## orthorhombic N4TaY3 (Cmmm)
r²SCAN results
shear modulus: 151 GPa
Young modulus: 366 GPa

## cubic CaGaPt (P2_13)
r²SCAN results
shear modulus: 10 GPa
Young modulus: 28 GPa